Simulation summary

## Zr₂Pd₉Al (P4/mmm), scandium substituting for zirconium, substitution level 1/4
r2SCAN+SOC results
near-Fermi-level density of states (DOS, window half-width ≈ 0.4 eV): 0.414 states/eV per atom

## SrNi₁₂B₆ (R3̄m), gold substituting for nickel (3-fold site), 8.33% Au substitution
DFT (LDA) results
near-Fermi-level density of states (DOS, window half-width ≈ 0.4 eV): 0.483 states/eV per atom

## ordered AuIn₀.₅Al₁.₅ (P4̄m2), neutral gold self-interstitial, 24 atoms per supercell
DFT-PBEsol results
near-Fermi-level density of states (DOS, window half-width ≈ 0.4 eV): 0.258 states/eV per atom

## HfTa₅Ag₂ (P4̄m2)
BEEF-vdW results
near-Fermi-level density of states (DOS, window half-width ≈ 0.4 eV): 1.015 states/eV per atom